Calculated properties

Q: What does DD-r²SCAN give for tantalum in an interstitial position (Ta<sub>i</sub>) in monoclinic HfO<sub>2</sub> (overall spin moment 0 μB when the defect charge is +5, 1 μB when it is +4) (remark: the same atoms are lower as another defect; an unsure charge correction; such values missed their lab check)?
A: The free-to-bound emission linewidth at 0 K (electron capture in charge state +5) is 0.52 eV.